DFT (r2SCAN) predicts that Sc2CoCu intermetallic [#123] has a ⟨q_Bader⟩(Sc) of 1.45 e, a ⟨q_Bader⟩(Co) of -1.55 e and a ⟨q_Bader⟩(Cu) of -1.36 e.

DFT (r2SCAN) gives FePt4Ag intermetallic [#123] an optical reflectivity R at 450 nm of 65 %, an optical reflectivity R at 550 nm of 69 %, an optical reflectivity R at 633 nm of 70 % and an optical reflectivity R at 650 nm of 70 %.

DFT (r2SCAN) predicts that Co5AuS8 [F-43m] has an electronic density of states at the Fermi level N(EF) of 0.29 per eV per atom.

r²SCAN+U shifted to the HSE06 gap predicts that nickel molybdenum oxide (Ni2Mo3O8) [#186] has an index of refraction at 589 nm for light polarized perpendicular to the c-axis of 3.01 and an index of refraction along c at a wavelength of 589 nm of 2.41.

DFT (r2SCAN) predicts that lanthanum iridium germanide (La4Ir2Ge) [#122] has a CIE 1976 lightness of 79, a CIELAB a* (+ red, − green) of -3, a b* value of 2 and a C* value in CIELAB color space of 4.

r²SCAN+rVV10 shifted to the HSE06 gap predicts that Li(N2H4)2(BH4) [#29] has a zero-frequency electronic refractive index of 1.56, a high-frequency dielectric constant of 2.42, a n(589 nm) of 1.57, an optical anisotropy Δn in the long-wavelength limit of 0.008, a birefringence Δn at 589 nm of 0.008 and an Abbe number of 56.

DFT (r2SCAN) gives cesium potassium protactinium oxide (Cs2KPa2O7) [#139] a real relative permittivity (n² − k²) at 633 nm of 2.6 and an imaginary part of the dielectric constant at a wavelength of 633 nm of 0.94.

DFT (r2SCAN) predicts that HoAu2 [I4/mmm] has an electronic density of states at the Fermi level N(EF) of 0.33 per eV per atom.

r²SCAN+rVV10 predicts that RbMgAsCl6 [#149] has an energy separation ΔE to the next valence band of 0.89 eV.

DFT (r2SCAN) gives Sc2HfAl3 [Imma] a formation enthalpy of -0.43 eV atom⁻¹.

hybrid DFT (HSE06) predicts that Ba2SeO5 [#107] has a calculated electronic band gap of 3.86 eV.

DFT (r2SCAN) predicts that sodium calcium phosphide (Na4CaP2) [#166] has a formation enthalpy of -0.63 eV atom⁻¹.